## ScIn₃S₆ [#155], 38% unlike-species pairs, R32 ordering
r2SCAN results
V/N: 22 Å³/atom

## Ni₂AuCuSn₄ [#164]
SG4 results
V/N: 18 Å³/atom